First-principles data

Formula  Symmetry  System  experiment  Method  Remark  Result
Sn2HfO4  P42/mbc  lattice parameters set to Sn2TiO4 values  -  r²SCAN  -  lowest optical phonon at the zone centre (negative if imaginary) 24.94 cm⁻¹
ramsdellite-type TiO2  -  -1.2% equibiaxial strain in (100)  unstrained TiO2 (phase not stated): static permittivity 85 (at 1 MHz)  GGA-PBEsol  -  static permittivity 54.8
BaMg4Sn2Si  P4/mmm  -  -  HSE12  -  lowest optical phonon at the zone centre (negative if imaginary) 55.57 cm⁻¹
IrRhIn2  Fm-3m  -  -  PBEsol+SOC  -  energy of formation -0.23 eV/atom
Ga7As3Sb4  R3m  on the lattice of In7As3Sb4  -  r²SCAN  -  mean distance to the nearest neighbour 2.703 Å; mean distance from the Ga site to its 4 nearest neighbours 2.759 Å
Cd4Co  I4/m  -  -  HSE  -  density of states within about 0.2 eV of the Fermi level 0.260 states/eV per atom
CsLiTeBr6  P312  -  -  r²SCAN  -  computed band gap 2.88 eV
La2Rh  R-3m  -  -  vdW-DF-C09  -  lowest optical phonon at the zone centre (negative if imaginary) 87.40 cm⁻¹
Cd4SSe2Te  P-4m2  -  -  Stillinger-Weber (force field)  -  shear modulus (Hill average) 28.47 GPa; Young's modulus (Hill average) 72.04 GPa; elastic constant C11 87.63 GPa; elastic constant C12 26.94 GPa; elastic constant C13 36.84 GPa; elastic constant C33 84.26 GPa
SrMgAl  P4/nmm  -  -  rev-vdW-DF2  -  energy of formation -0.18 eV/atom
SrPtSO6  P312  -  -  r²SCAN  -  hole mass (harmonic mean over directions) 3.446 m_e
CaAl2O4  P21/m  +1.6% equibiaxial strain in (001)  -  SevenNet-0 (machine-learned potential)  without LO-TO splitting  top optical phonon 656 cm-1